First-principles data

Within HSE, Ca3SnTe5 in I-4m2 is found to have a computed min. direct gap of 0.35 eV and a computed band gap with SOC of 0.13 eV.
Within r²SCAN, the Sc3Ti2Ge3(10-12) surface in P6_3/mcm, #193 is found to have a work function φ of 3.89 eV.